Calculated properties

Ni (space group Fm-3m), in shear on (111) along [1-10], other stresses relaxed by r²SCAN -> shear stress (true) at 1.4% applied shear strain 1.23 GPa, shear stress (true) at 3.5% applied shear strain 2.94 GPa, shear stress (true) at 7% applied shear strain 5.42 GPa, shear stress (true) at 10.5% applied shear strain 7.05 GPa, shear stress (true) at 12.2% applied shear strain 7.42 GPa, shear stress (true) at 14% applied shear strain 7.46 GPa
reaction Si3H8* → SiH3SiH2* + SiH3* on Ni/Si-terminated NiSi(111) precovered with 1.9 Me-amd per nm², 1.54 nm² cell, Me-amd: N,N'-dimethylacetamidinate by optB88-vdW//rev-vdW-DF2 (remark: the same calculation in rev-vdW-DF2 missed its lab check on clean surfaces' barriers; the layer rearranges into a higher form than its reference, and a lower one may exist; an adsorbed state may be short-lived; it may split as it lands; the search may have missed a lower arrangement of the layer; the barrier may be far too high, as the top wasn't joined to the reactant; no saddle, as the path falls straight to the products) -> energy barrier of the proposed pathway from the adsorbed reactant 0.58 eV